Calculated properties

Within PBE, ordered Hf₀.₂₅Ti₀.₇₅Si₀.₇₅Ge₀.₂₅ (Pm) is found to have a density of electronic states g(E) within roughly 0.2 eV on either side of the Fermi level of 0.284 states/eV per atom.